Calculated properties

## Si7C [Pm], under an applied pressure of 10 GPa
HSE06 hybrid DFT results
mean density of states in a window of roughly ±0.2 eV centred on E_F: 0.032 states/eV per atom

## Ti3Mo2Al [P4/mmm]
PBEsol+SOC results
mean density of states in a window of roughly ±0.2 eV centred on E_F: 1.036 states/eV per atom

## TaAlGe [I4mm], in the WAlGe lattice
HSE06 hybrid DFT results
mean density of states in a window of roughly ±0.2 eV centred on E_F: 0.547 states/eV per atom
mean Fermi speed: 4.892 10⁵ m/s

## Ti3TaCd2C2 [P3m1], in the Ti3TaIn2C2 lattice
r2SCAN meta-GGA results
mean density of states in a window of roughly ±0.2 eV centred on E_F: 0.555 states/eV per atom
arithmetic mean of the Voigt and Reuss shear moduli: 81.96 GPa
Young's modulus (Voigt–Reuss–Hill average): 204.6 GPa
elastic tensor component C11: 280.0 GPa
elastic tensor component C12: 69.13 GPa
elastic tensor component C13: 70.40 GPa

## Ta3Zr2CN4 [P3m1]
r2SCAN meta-GGA results
mean density of states in a window of roughly ±0.2 eV centred on E_F: 0.508 states/eV per atom
arithmetic mean of the Voigt and Reuss shear moduli: 173.0 GPa
Young's modulus (Voigt–Reuss–Hill average): 432.4 GPa
elastic tensor component C11: 543.0 GPa
elastic tensor component C12: 170.8 GPa
elastic tensor component C13: 108.1 GPa

## β1-Cu3Al, +1.5% (110) biaxial strain
WC results
mean density of states in a window of roughly ±0.2 eV centred on E_F: 0.270 states/eV per atom
mean Fermi speed: 11.66 10⁵ m/s
energy difference ΔE with respect to the unstrained lattice: 6.176 meV per atom
avg. in-plane stress (+ = tension): 5.011 GPa

## VFe2Ni3 [P4/mmm]
v2-sregTM results
mean density of states in a window of roughly ±0.2 eV centred on E_F: 0.688 states/eV per atom
spin polarization around the Fermi energy: -9.26 %
largest atomic spin magnetic moment: 2.602 μB

## PtCu2 [C2/m], under an applied pressure of 16 GPa
DFT (PBEsol) results
mean density of states in a window of roughly ±0.2 eV centred on E_F: 0.424 states/eV per atom

## SrMoS3 [Pm-3m], under an applied pressure of 1.5 GPa
r2SCAN+SOC results
mean density of states in a window of roughly ±0.2 eV centred on E_F: 0.493 states/eV per atom

## Hf2CrIr [P4/mmm]
vdW-DF-C09 results
mean density of states in a window of roughly ±0.2 eV centred on E_F: 0.761 states/eV per atom
mean Fermi speed: 3.199 10⁵ m/s
spin polarization around the Fermi energy: -45.90 %
largest atomic spin magnetic moment: 1.073 μB

## Ca2Ni2O5 [P4/mmm]
AM05 results
mean density of states in a window of roughly ±0.2 eV centred on E_F: 0.742 states/eV per atom

## AgCu3In3 [I4mm]
DFT (PBEsol) results
mean density of states in a window of roughly ±0.2 eV centred on E_F: 0.347 states/eV per atom

## Mn5Ir4 [I4/mmm], under an applied pressure of 6 GPa
v2-sregTM results
remark: not the ground state; doubtful: the run may have ended in a false, metastable or unconverged electronic or spin state
mean density of states in a window of roughly ±0.2 eV centred on E_F: 1.079 states/eV per atom
spin polarization around the Fermi energy: -2.98 %
largest atomic spin magnetic moment: 2.312 μB

## WHfSi3C5 [P3m1]
DFT-LDA results
mean density of states in a window of roughly ±0.2 eV centred on E_F: 0.339 states/eV per atom

## Ca2Zn4AlGa3 [C222], in the Ca2Zn4AlSn3 lattice
HSE06 hybrid DFT results
mean density of states in a window of roughly ±0.2 eV centred on E_F: 0.358 states/eV per atom

## YPd6Sb [P4/mmm], under uniaxial strain of +2.4% in the [001] direction, other dimensions fixed
OFR2 results
mean density of states in a window of roughly ±0.2 eV centred on E_F: 0.439 states/eV per atom

## Ag2TiN2 [P-3m1]
mTASK results
mean density of states in a window of roughly ±0.2 eV centred on E_F: 0.208 states/eV per atom

## Ta2CrFeRu2 [C2/m]
DFT (PBEsol) results
mean density of states in a window of roughly ±0.2 eV centred on E_F: 1.035 states/eV per atom
spin polarization around the Fermi energy: -13.03 %
largest atomic spin magnetic moment: 1.287 μB

## SrMnNiAs2 [I-4m2]
DFT-LDA results
mean density of states in a window of roughly ±0.2 eV centred on E_F: 0.568 states/eV per atom
largest atomic spin magnetic moment: 0.000 μB

## Ni3Sn [P63/mmc], +3% uniaxial strain along [11-20]
OFR2 results
mean density of states in a window of roughly ±0.2 eV centred on E_F: 0.655 states/eV per atom

## V3Ir2 [P4/mmm]
DFT-LDA results
mean density of states in a window of roughly ±0.2 eV centred on E_F: 1.010 states/eV per atom

## ZrCu6Al [P4/mmm], on the lattice of ZrPt6Al
r2SCAN+SOC results
mean density of states in a window of roughly ±0.2 eV centred on E_F: 0.540 states/eV per atom

## MnFe3 [R-3m], +2.4% [0001] uniaxial strain
DFT (PBEsol) results
mean density of states in a window of roughly ±0.2 eV centred on E_F: 1.237 states/eV per atom
mean Fermi speed: 2.634 10⁵ m/s
spin polarization around the Fermi energy: 52.74 %
largest atomic spin magnetic moment: 2.004 μB
applied uniaxial stress (σ > 0 for tension): 7.153 GPa

## Mg2NiAg [Fm-3m]
DFT (PBEsol) results
mean density of states in a window of roughly ±0.2 eV centred on E_F: 0.431 states/eV per atom
mean Fermi speed: 7.886 10⁵ m/s
arithmetic mean of the Voigt and Reuss shear moduli: 31.52 GPa
Young's modulus (Voigt–Reuss–Hill average): 83.97 GPa
elastic tensor component C11: 98.82 GPa
elastic tensor component C12: 75.67 GPa